DFT results

a-InGaZnO4 at a low density of 5.53 g/cm³, O atom (bonded to 1 In, 1 Ga and 1 Zn; 2.86 Å from the defect) at an O vacancy holding one H (charge -1; as H on metal; the missing O was bonded to 1 In and 2 Ga; nearest metals Ga at 1.6 Å, In at 2.1 Å, Ga at 2.5 Å, Zn at 3.4 Å and In at 3.5 Å); HSE06 on r2SCAN geometries (remark: such values missed their lab check; a learned potential made the glass; metals trap two of the electrons, and in HSE06 such forms are almost never as stable as charge +1; includes a lasting rearrangement of the glass); C_Q(¹⁷O): 5.44 MHz